First-principles data

HSE06 hybrid DFT run on Rb₂Na₄Ag₂SO₃ [#6] finished: theoretical Eg = 2.72 eV
SCAN+rVV10 run on β-MgAgSb, +1.5% biaxial strain in the (100) plane finished: DOS near EF (about ±0.2 eV) = 0.122 states/eV per atom, energy difference ΔE with respect to the unstrained lattice = 3.728 meV atom⁻¹, mean in-plane stress σ∥ (positive = tensile) = 1.784 GPa
HSE06 hybrid DFT run on ordered CaAuAgSi₀.₅Ge₁.₅ [#5] finished: theoretical Eg = 0.00 eV
rVV10 run on ordered Ge₀.₇₅Si₀.₂₅ [#51], +3% biaxial strain in the (010) plane finished: lowest optical phonon frequency at Γ (imaginary shown as negative) = 66.74 cm-1